DFT results

| Formula | Case | Method | Remark | Sliding energy barrier per unit area [meV/Å^2] | Maximum interlayer shear stress [MPa] | 2D elastic tensor component C<sub>11</sub> of one layer [N/m] | 2D elastic tensor component C<sub>12</sub> of one layer [N/m] |
|---|---|---|---|---|---|---|---|
| bilayer of H-MoSeTe (Te-Mo-Se from the bottom) on H-MoSeTe (Se-Mo-Te from the bottom) sliding from AbA BcB to AbA CaC stacking | stacking listed bottom to top, anions in uppercase | r²SCAN+rVV10 | not checked against measurements | 1.430 | 365 | 104.8 | 23.0 |
| two-layer WSSe stack with atomic planes Se, W, S, S, W, Se from bottom to top, under interlayer sliding from AbA BcB into AbA CaC stacking | with -4% biaxial strain applied, stacking notation starts at the bottom, capitals mark anions | r²SCAN+rVV10 | not checked against measurements | 1.543 | 434 | 196.0 | 38.0 |